DFT results

According to rev-vdW-DF2, Al(CH₃)₃* on acac-precovered NiAl(110) (mixed Al–Ni termination, 2.4 acac ligands/nm²) (1.64 nm² cell, acac: acetylacetonate) (remark: this method missed its lab check on clean surfaces; the clean surface's cell may differ in width) has an adsorption energy penalty vs. the clean surface (positive = weaker binding) of 0.35 eV. At the RPBE//rev-vdW-DF2 level, RuO₄ on O/Ru(0001) at an O precoverage of 5.9 atoms/nm² (periodic surface cell of 1.02 square nanometres) (remark: the same calculation in rev-vdW-DF2 missed its lab check on clean surfaces; a bond is so stretched that an adsorbate may be little more than its pieces; an adsorbed state may be short-lived; a ligand has nearly left the adsorbed molecule; it may split as it lands) shows an adsorption energy penalty vs. the clean surface (positive = weaker binding) of 1.38 eV. According to optB88-vdW//rev-vdW-DF2, H₂ on F/Mo(110) at an F precoverage of 7.1 atoms/nm² (periodic surface cell of 1.12 square nanometres) (remark: the same calculation in rev-vdW-DF2 missed its lab check on clean surfaces; the layer rearranges into a higher form than its reference, and a lower one may exist; it may split as it lands) has an adsorption energy penalty vs. the clean surface (positive = weaker binding) of 0.32 eV. According to optB88-vdW//rev-vdW-DF2, Al(C2H5)3 adsorbed on Al-terminated θ-CuAl2(001) precovered with 1.1 acac per nm² (1.83 nm² cell, acac: acetylacetonate) (remark: the same calculation in rev-vdW-DF2 missed its lab check on clean surfaces; the surface itself rearranges; it may split as it lands; the clean surface's cell may differ in width) has an adsorption energy penalty vs. the clean surface (positive = weaker binding) of -0.29 eV. At the RPBE//rev-vdW-DF2 level, further Si atom added to Rh(111) with an existing Si coverage of 10.2 atoms nm⁻² (periodic surface cell of 1.57 square nanometres) (remark: the same calculation in rev-vdW-DF2 missed its lab check on clean surfaces; the surface itself rearranges; an adsorbed state may be short-lived; the clean surface's cell may differ in width) shows an adsorption energy penalty vs. the clean surface (positive = weaker binding) of 0.58 eV.